WNbCSi [R3m], +1.2% biaxial strain in the (0001) plane by PBE => density of electronic states g(E) within roughly 0.2 eV on either side of the Fermi level 0.760 states/eV per atom, average band velocity magnitude at E$_F$ 3.899 10⁵ m/s, energy difference ΔE with respect to the unstrained lattice 2.307 meV atom⁻¹, average in-plane normal stress (+ tensile, − compressive) 2.305 GPa
PdAu$_2$Ag$_2$Sb [P$\bar{4}$m2] by LDA => density of electronic states g(E) within roughly 0.2 eV on either side of the Fermi level 0.417 states/eV per atom
Fe$_3$PtNi$_3$ [R3m], (0001)-plane biaxial strain: +2.4%, cell clamped out of plane by LDA => density of electronic states g(E) within roughly 0.2 eV on either side of the Fermi level 1.072 states/eV per atom, electron spin polarization in an energy window around E$_F$ -66.95 %, largest single-site spin moment (m$_{max}$) 2.798 μ_B
WC-type niobium(III) nitride, (10$\bar{1}$0) in-plane biaxial strain of -1.2% by LDA => density of electronic states g(E) within roughly 0.2 eV on either side of the Fermi level 0.127 states/eV per atom, energy difference ΔE with respect to the unstrained lattice 7.960 meV atom⁻¹, average in-plane normal stress (+ tensile, − compressive) -9.698 GPa
B2 NbRu [Pm$\bar{3}$m] by PBEsol => density of electronic states g(E) within roughly 0.2 eV on either side of the Fermi level 1.550 states/eV per atom, average band velocity magnitude at E$_F$ 3.414 10⁵ m/s
B2 nickel monoaluminide [Pm$\bar{3}$m], (110) in-plane biaxial strain of +1.6% by PBEsol => density of electronic states g(E) within roughly 0.2 eV on either side of the Fermi level 0.418 states/eV per atom, average band velocity magnitude at E$_F$ 7.296 10⁵ m/s, energy difference ΔE with respect to the unstrained lattice 5.936 meV atom⁻¹, average in-plane normal stress (+ tensile, − compressive) 5.027 GPa
Ag$_2$ZnSiSe$_4$ [P$\bar{3}$m1] by LDA => density of electronic states g(E) within roughly 0.2 eV on either side of the Fermi level 0.411 states/eV per atom
body-centered cubic elemental tantalum, under uniaxial strain of +1.6% in the [110] direction by PBE => density of electronic states g(E) within roughly 0.2 eV on either side of the Fermi level 1.365 states/eV per atom, average band velocity magnitude at E$_F$ 5.795 10⁵ m/s, energy difference ΔE with respect to the unstrained lattice 2.612 meV atom⁻¹, σ (uniaxial, tension positive) 2.985 GPa
NaPb3 [Pm-3m] by PBEsol (remark: doubtful) => density of electronic states g(E) within roughly 0.2 eV on either side of the Fermi level 0.505 states/eV per atom, average band velocity magnitude at E$_F$ 5.997 10⁵ m/s
L12 Ni3Fe [Pm-3m], +2% biaxial strain in the (001) plane, other dimensions held by PBE => density of electronic states g(E) within roughly 0.2 eV on either side of the Fermi level 0.750 states/eV per atom, electron spin polarization in an energy window around E$_F$ -59.37 %, largest single-site spin moment (m$_{max}$) 2.998 μ_B, energy difference ΔE with respect to the unstrained lattice 10.59 meV atom⁻¹, average in-plane normal stress (+ tensile, − compressive) 7.745 GPa [experiment: unstrained Ni3Fe (Pm-3m): ordered moment = 3 μB (for Fe, ordered alloy, approximate value, neutron scattering)]
MoVC$_2$ [P$\bar{3}$m1] by PBE+SOC => density of electronic states g(E) within roughly 0.2 eV on either side of the Fermi level 0.727 states/eV per atom, average band velocity magnitude at E$_F$ 3.067 10⁵ m/s
Sc$_2$Ga$_2$As$_3$N [I4/mmm], at the lattice parameters of Sc$_2$In$_2$As$_3$N by r2SCAN => density of electronic states g(E) within roughly 0.2 eV on either side of the Fermi level 0.182 states/eV per atom
TiTaCu$_6$ [Pmm2], applied [100]–[001] shear of +1.2% by PBEsol => density of electronic states g(E) within roughly 0.2 eV on either side of the Fermi level 0.480 states/eV per atom, energy difference ΔE with respect to the unstrained lattice 0.257 meV atom⁻¹, shear stress τ 0.529 GPa
ordered Hf$_{0.75}$Zr$_{0.25}$C [R$\bar{3}$m], under uniaxial strain of -1.5% in the [0001] direction by PBEsol => density of electronic states g(E) within roughly 0.2 eV on either side of the Fermi level 0.142 states/eV per atom
SnZr$_2$CGe$_2$ [P3m1] by rev-vdW-DF2 => density of electronic states g(E) within roughly 0.2 eV on either side of the Fermi level 0.573 states/eV per atom
Pt$_3$NiGe$_2$Si$_2$ [Pm], applied [010]–[100] shear of +1.5% by WC => density of electronic states g(E) within roughly 0.2 eV on either side of the Fermi level 0.283 states/eV per atom